{"compound": "orthorhombic Co₅Ni₃", "space_group": "Cmmm", "system": "ε_[100] = +0.75%, uniaxial", "method": "PBEsol+DMFT", "largest lasting moment of a d shell in the paramagnet [μB]": 1.025, "largest instantaneous moment of a d shell [μB]": 1.679, "mass enhancement of the quasiparticles": 2.592}
{"compound": "tetragonal NiCuSn", "space_group": "I4mm", "system": "at p = 8 GPa", "method": "PBEsol+DMFT", "largest lasting moment of a d shell in the paramagnet [μB]": 0.019, "largest instantaneous moment of a d shell [μB]": 0.913, "mass enhancement of the quasiparticles": 1.120}
{"compound": "monoclinic ScMnBr₅", "space_group": "C2/c", "method": "PBEsol+DMFT", "largest lasting moment of a d shell in the paramagnet [μB]": 4.830, "largest instantaneous moment of a d shell [μB]": 4.848}
{"compound": "rhombohedral Ta₂Al₃Ti₂", "space_group": "R-3m", "method": "PBEsol+DMFT", "largest lasting moment of a d shell in the paramagnet [μB]": 0.168, "largest instantaneous moment of a d shell [μB]": 1.646, "mass enhancement of the quasiparticles": 1.087}